Calculations on the reaction GeH3C4H9(g) → GeH2C4H9* + H* (dissociative adsorption) at the two atoms of one dimer (bare Si and bare Si) on silicon (001)-2x1 passivated with hydrogen except at the sites involved (2.36 nm² surface cell) with HSE06-D3(BJ)//r²SCAN+rVV10 with a ωB97M-V cluster correction (remark: not checked against measurements) yield an initial-state adsorption energy ΔE_ads (negative if energetically favourable) of -0.70 eV and an energy change on forming the product from the separated reactants of -2.79 eV.
Calculations on the etch step (*O)3Si(OCH3) + HCl(g) → (*O)2SiCl(OCH3) + *OH (HCl breaking the Si-O back bond) on α-cristobalite SiO₂(101) at a single-silanol coverage of 4.9 groups/nm² (1.63 nm² supercell) with HSE06-D3(BJ)//r²SCAN+rVV10 with a ωB97M-V cluster correction (remark: not checked against measurements) yield a binding energy of the reactant to the surface (negative if bound) of -0.38 eV and an energy of reaction (infinitely separated reactants to product) of 0.86 eV.